Computed values

## sodium holmium bromide (Na3HoBr6) in #146
r2SCAN+rVV10 results
electron DOS effective mass: 7.6 m_0
effective density of states for electrons at T = 300 K: 5.3e+20 per cm³
gap to the next-higher conduction band: 0.02 eV
effective mass of a hole (m*h): 4.2 m_0
density of states effective mass of holes: 4.5 m_0
effective density of states in the valence band at 300 K: 2.4e+20 per cm³

## K2Ni(CO3)(PO4) in P21/m
r2SCAN+U results
electron DOS effective mass: 18 m_0
effective density of states for electrons at T = 300 K: 1.9e+21 per cm³
spacing of the two lowest conduction bands in the spin channel of the CBM: 0.02 eV
effective mass of a hole (m*h): 14 m_0
density of states effective mass of holes: 11 m_0
effective density of states in the valence band at 300 K: 8.6e+20 per cm³

## rubidium barium chromium chloride (RbBa2CrCl8) in #2
r2SCAN+U+rVV10 results
electron DOS effective mass: 15 m_0
effective density of states for electrons at T = 300 K: 1.4e+21 per cm³
spacing of the two lowest conduction bands in the spin channel of the CBM: 0.15 eV
effective mass of a hole (m*h): 9.0 m_0
density of states effective mass of holes: 7.6 m_0
effective density of states in the valence band at 300 K: 5.3e+20 per cm³

## lithium barium sulfide (Li2BaS2) in #139
r2SCAN results
electron DOS effective mass: 1.2 m_0
effective density of states for electrons at T = 300 K: 3.5e+19 per cm³
gap to the next-higher conduction band: 0.57 eV
effective mass of a hole (m*h): 1.0 m_0
density of states effective mass of holes: 1.3 m_0
effective density of states in the valence band at 300 K: 3.6e+19 per cm³

## gold indium chromium sulfide (AuInCr4S8) in #216
r2SCAN results
electron DOS effective mass: 0.094 m_0
effective density of states for electrons at T = 300 K: 7.2e+17 per cm³
spacing of the two lowest conduction bands in the spin channel of the CBM: 1.06 eV
spin splitting between the conduction band edges: 0.84 eV
effective mass of a hole (m*h): 2.4 m_0
density of states effective mass of holes: 4.8 m_0

## LiCaPaS4 in Imma
r2SCAN+rVV10 results
electron DOS effective mass: 11 m_0
effective density of states for electrons at T = 300 K: 8.8e+20 per cm³
gap to the next-higher conduction band: 0.05 eV
effective mass of a hole (m*h): 1.9 m_0
density of states effective mass of holes: 2.3 m_0
effective density of states in the valence band at 300 K: 8.8e+19 per cm³

## manganese antimonate (MnSb2O6) in #150
r2SCAN+U results
electron DOS effective mass: 0.20 m_0
effective density of states for electrons at T = 300 K: 2.2e+18 per cm³
spacing of the two lowest conduction bands in the spin channel of the CBM: 2.50 eV
spin splitting between the conduction band edges: 0.09 eV
effective mass of a hole (m*h): 9.0 m_0
density of states effective mass of holes: 6.0 m_0

## cesium uranium chloride (CsUCl6) in #166
r2SCAN+U results
electron DOS effective mass: 13 m_0
effective density of states for electrons at T = 300 K: 1.2e+21 per cm³
spacing of the two lowest conduction bands in the spin channel of the CBM: 0.00 eV
density of states effective mass of holes: 26 m_0
effective density of states in the valence band at 300 K: 3.4e+21 per cm³
VB1–VB2 splitting in the spin channel of the VBM: 0.17 eV

## RbHgICl2 in #59
r2SCAN+rVV10 results
electron DOS effective mass: 0.59 m_0
effective density of states for electrons at T = 300 K: 1.1e+19 per cm³
gap to the next-higher conduction band: 0.53 eV
effective mass of a hole (m*h): 1.8 m_0
density of states effective mass of holes: 1.9 m_0
effective density of states in the valence band at 300 K: 6.5e+19 per cm³

## FeGe2O4 in #74
r2SCAN+U results
electron DOS effective mass: 1.1 m_0
effective density of states for electrons at T = 300 K: 3.1e+19 per cm³
spacing of the two lowest conduction bands in the spin channel of the CBM: 0.34 eV
effective mass of a hole (m*h): 2.0 m_0
density of states effective mass of holes: 4.1 m_0
effective density of states in the valence band at 300 K: 2.1e+20 per cm³

## potassium iron oxide (K3FeO2) in #92
r2SCAN results
electron DOS effective mass: 5.1 m_0
effective density of states for electrons at T = 300 K: 2.9e+20 per cm³
spacing of the two lowest conduction bands in the spin channel of the CBM: 0.00 eV
effective mass of a hole (m*h): 15 m_0
density of states effective mass of holes: 17 m_0
effective density of states in the valence band at 300 K: 1.7e+21 per cm³

## Tl2Ca4O6(CO3) in Imm2
r2SCAN results
electron DOS effective mass: 0.59 m_0
effective density of states for electrons at T = 300 K: 1.1e+19 per cm³
gap to the next-higher conduction band: 1.18 eV
effective mass of a hole (m*h): 2.1 m_0
density of states effective mass of holes: 3.0 m_0
effective density of states in the valence band at 300 K: 1.3e+20 per cm³

## C8H13Br2NO4 in #4
r2SCAN+rVV10 results
electron DOS effective mass: 8.3 m_0
effective density of states for electrons at T = 300 K: 6e+20 per cm³
gap to the next-higher conduction band: 0.00 eV
effective mass of a hole (m*h): 13 m_0
density of states effective mass of holes: 9.4 m_0
effective density of states in the valence band at 300 K: 7.2e+20 per cm³

## K3YbSi2O7 in #193
r2SCAN results
electron DOS effective mass: 16 m_0
effective density of states for electrons at T = 300 K: 1.6e+21 per cm³
spacing of the two lowest conduction bands in the spin channel of the CBM: 0.00 eV
density of states effective mass of holes: 21 m_0
effective density of states in the valence band at 300 K: 2.3e+21 per cm³
VB1–VB2 splitting in the spin channel of the VBM: 0.00 eV

## C14H12N4 in #2
r2SCAN+rVV10 results
electron DOS effective mass: 4.6 m_0
effective density of states for electrons at T = 300 K: 2.5e+20 per cm³
gap to the next-higher conduction band: 0.01 eV
effective mass of a hole (m*h): 7.4 m_0
density of states effective mass of holes: 7.2 m_0
effective density of states in the valence band at 300 K: 4.9e+20 per cm³

## sodium plutonium telluride (Na2PuTe3) in #12
r2SCAN+rVV10 results
electron DOS effective mass: 7.0 m_0
effective density of states for electrons at T = 300 K: 4.7e+20 per cm³
spacing of the two lowest conduction bands in the spin channel of the CBM: 0.00 eV
effective mass of a hole (m*h): 4.2 m_0
density of states effective mass of holes: 6.1 m_0
effective density of states in the valence band at 300 K: 3.8e+20 per cm³

## thallium yttrium vanadium oxide (TlYV2O8) in #119
r2SCAN results
electron DOS effective mass: 1.5 m_0
effective density of states for electrons at T = 300 K: 4.6e+19 per cm³
gap to the next-higher conduction band: 1.33 eV
effective mass of a hole (m*h): 4.3 m_0
density of states effective mass of holes: 4.3 m_0
effective density of states in the valence band at 300 K: 2.3e+20 per cm³

## La3AgGeSe7 in #173
r2SCAN+rVV10 results
electron DOS effective mass: 1.2 m_0
effective density of states for electrons at T = 300 K: 3.2e+19 per cm³
gap to the next-higher conduction band: 0.32 eV
effective mass of a hole (m*h): 1.3 m_0
density of states effective mass of holes: 2.1 m_0
effective density of states in the valence band at 300 K: 7.4e+19 per cm³

## strontium neodymium gold telluride (SrNdAuTe3) in #63
r2SCAN+rVV10 results
electron DOS effective mass: 1.1 m_0
effective density of states for electrons at T = 300 K: 2.9e+19 per cm³
gap to the next-higher conduction band: 0.00 eV
effective mass of a hole (m*h): 0.46 m_0
density of states effective mass of holes: 0.60 m_0
effective density of states in the valence band at 300 K: 1.2e+19 per cm³

## cesium silver aluminum bromide (CsAgAl2Br8) in #147
r2SCAN+rVV10 results
electron DOS effective mass: 0.37 m_0
effective density of states for electrons at T = 300 K: 5.6e+18 per cm³
gap to the next-higher conduction band: 1.41 eV
effective mass of a hole (m*h): 4.4 m_0
density of states effective mass of holes: 9.4 m_0
effective density of states in the valence band at 300 K: 7.3e+20 per cm³

## holmium tungsten boride (HoWB4) in #55
r2SCAN results
electron DOS effective mass: 1.7 m_0
effective density of states for electrons at T = 300 K: 5.4e+19 per cm³
gap to the next-higher conduction band: 0.06 eV
effective mass of a hole (m*h): 0.36 m_0
density of states effective mass of holes: 1.1 m_0
effective density of states in the valence band at 300 K: 2.9e+19 per cm³

## rubidium uranium sulfide (Rb5US5) in #12
r2SCAN+rVV10 results
electron DOS effective mass: 9.5 m_0
effective density of states for electrons at T = 300 K: 7.4e+20 per cm³
spacing of the two lowest conduction bands in the spin channel of the CBM: 0.12 eV
density of states effective mass of holes: 22 m_0
effective density of states in the valence band at 300 K: 2.6e+21 per cm³
VB1–VB2 splitting in the spin channel of the VBM: 0.28 eV

## rubidium yttrium actinium sulfide (Rb2YAcS4) in #10
r2SCAN+rVV10 results
electron DOS effective mass: 0.96 m_0
effective density of states for electrons at T = 300 K: 2.4e+19 per cm³
gap to the next-higher conduction band: 0.06 eV
effective mass of a hole (m*h): 1.2 m_0
density of states effective mass of holes: 1.6 m_0
effective density of states in the valence band at 300 K: 5e+19 per cm³

## cesium indium tin chloride (CsIn2Sn2Cl7) in #44
r2SCAN+rVV10 results
electron DOS effective mass: 2.0 m_0
effective density of states for electrons at T = 300 K: 7.1e+19 per cm³
gap to the next-higher conduction band: 0.02 eV
effective mass of a hole (m*h): 0.65 m_0
density of states effective mass of holes: 1.7 m_0
effective density of states in the valence band at 300 K: 5.5e+19 per cm³